PET-OMAD-S (machine-learned potential) predicts that Ag3Zn4Al4 in P-1, #2 has a softest optical mode frequency at q = 0 (negative if unstable) of 74.80 1/cm.
PET-OMat-S (machine-learned potential) gives V3W2Al in P4/mmm, #123 a softest optical mode frequency at q = 0 (negative if unstable) of 97.59 1/cm.
GGA-PBEsol predicts that ZrNiZn3 in P21/m, #11 has a softest optical mode frequency at q = 0 (negative if unstable) of 91.13 1/cm.
MACE-MPA-0 (machine-learned potential) gives Sr2MnO3F in P4/nmm, #129 (remark: not the ground state) a softest optical mode frequency at q = 0 (negative if unstable) of 50.31 1/cm.
GGA-PBEsol predicts that Mg4IrCu2 in R-3m, #166 has a softest optical mode frequency at q = 0 (negative if unstable) of 100.0 1/cm.
GGA-PBEsol gives HfAu5Zn4 in P4/mmm, #123 a softest optical mode frequency at q = 0 (negative if unstable) of 35.68 1/cm.
SevenNet-0 (machine-learned potential) gives Mg2Cd3STe4 in Imm2 a softest optical mode frequency at q = 0 (negative if unstable) of 25.77 1/cm.
MACE-MPA-0 (machine-learned potential) gives Cu2Ni3Sn2 in Cm a softest optical mode frequency at q = 0 (negative if unstable) of 48.38 1/cm.
PET-MAD-S 1.6 (machine-learned potential) predicts that Pt6Ga8Si in R-3, #148 has a softest optical mode frequency at q = 0 (negative if unstable) of 58.15 1/cm.
PET-OMat-S (machine-learned potential) predicts that Fe5Co6Si in Immm, #71 has a softest optical mode frequency at q = 0 (negative if unstable) of 112.2 1/cm.
GGA-PBEsol predicts that TiRuO3 in P21/m, #11 has a softest optical mode frequency at q = 0 (negative if unstable) of 90.17 1/cm.
PET-MAD-S 1.6 (machine-learned potential) predicts that Ba2PtCu in R3m, #160 has a softest optical mode frequency at q = 0 (negative if unstable) of 51.40 1/cm.
GGA-PBEsol gives Y2HfN3 in P-3m1, #164 a softest optical mode frequency at q = 0 (negative if unstable) of 109.1 1/cm.
SevenNet-0 (machine-learned potential) gives RhPd3As8 in R-3, #148 a softest optical mode frequency at q = 0 (negative if unstable) of 53.85 1/cm.
vdW-DF gives La4Y4Sc in I4/mmm, #139 a softest optical mode frequency at q = 0 (negative if unstable) of 63.94 1/cm.
GGA-PBEsol predicts that WCo4Al in P-3m1, #164 has a softest optical mode frequency at q = 0 (negative if unstable) of 57.54 1/cm.